First-principles data

According to r2SCAN, Sr₂MgAu₄Al₃ [P-4m2] has a L* of 87, a colour parameter a* of 2, a CIELAB yellow-blue coordinate b* of 0.00 and a chroma C* of 2. At the r2SCAN+rVV10 level, SrAgBi [P6₃/mmc] shows a shortest Ag–Bi bond length of 2.82 Å and a shortest Sr–Ag bond length of 3.54 Å. According to r2SCAN, CaRh₄Si₃ [P4/mmm] has a B0 of 152 GPa. According to r2SCAN, La₄Ni₂Pd₅ [P2/m] has an atomic volume of 22 Å³ per atom. According to r2SCAN+rVV10, C5H9NOS [P21/c] has a N 2p electron count per atom (filled states) of 3.8, a centre of gravity of the occupied N 2p states with respect to the top of the valence band of -5.77 eV, a S 3p electron count per atom (filled states) of 4.4 and a centre of gravity of the occupied S 3p states with respect to the top of the valence band of -1.05 eV. At the r2SCAN level, Nd₂Zn₃Ge₆ [Cmcm] shows an avg. Bader vol. (Nd) of 20.2 Å3, an avg. Bader vol. (Zn) of 15.2 Å3 and an avg. Bader vol. (Ge) of 21.8 Å3. According to r2SCAN, Zn₂InGa₂ [P4/mbm] has a L* of 97, a colour parameter a* of 0.00, a CIELAB yellow-blue coordinate b* of 0.00 and a chroma C* of 0.00. According to r2SCAN+rVV10, Ba₅Bi₂OS [P4/mmm] has an elastic stiffness constant C11 of 71.2 GPa, an elastic stiffness constant C12 of 19.7 GPa, an elastic stiffness constant C13 of 20.5 GPa, an elastic stiffness constant C33 of 72.5 GPa, an elastic stiffness constant C44 of 18.6 GPa and an elastic stiffness constant C66 of 23.5 GPa. According to r2SCAN, Sr₂MgAu [Amm2] has an E_form of -0.4 eV per atom. According to r2SCAN, WRh₅Ir₄ [P1] has a plasma frequency ωp of 4.95 eV, a r.m.s. Fermi speed of 3.75 ×10⁵ m/s, a λ × ρ0 of 8.40 ×10⁻¹⁶ Ω m², a minimum unscreened plasma frequency of 4.39 eV, a maximum plasma frequency of 5.65 eV and a resistivity–mean free path product along the best axis of 6.89 ×10⁻¹⁶ Ω m². According to r2SCAN, Nb₂Fe₅AlB₂ [P4/mbm] has a N_4d(EF) of Nb in states/(eV·Nb atom) of 0.23, a N_3d(EF) of Fe in states/(eV·Fe atom) of 0.42, a N_3p(EF) of Al in states/(eV·Al atom) of 0.053 and a N_2p(EF) of B in states/(eV·B atom) of 0.052. At the r2SCAN level, Mn2Ga5 [P4/mbm] shows a fractional change in magnetic moment per fractional change in volume of 1.63 and a hydrostatic bulk modulus of 82.3 GPa. According to r2SCAN, Ta2Co2Pd [P4/mbm] has a resistivity × MFP, worst axis of 29.3 ×10⁻¹⁶ Ω m². According to r2SCAN, La₃Ni₄Si₄ [Immm] has an average Bader charge of La of 1.51 e, an average Bader charge of Ni of -0.61 e and an average Bader charge of Si of -0.52 e. According to r2SCAN, Sr₅Pd₂In [I4/mcm] has an ε1 at 633 nm of -4.6 and an optical dielectric constant (imaginary part, 633 nm) of 13. At the r2SCAN level, Ba₂CuAgAu₆ [C2/m] shows a magnitude of e²qQ/h at the Cu site of 22.1 MHz, a highest ν_NQR(Cu) of 12.0 MHz, a main component Vzz of the EFG tensor at Ag of -13.7 ×10²¹ V/m² and an asymmetry parameter of the electric field gradient at Ag of 0.37.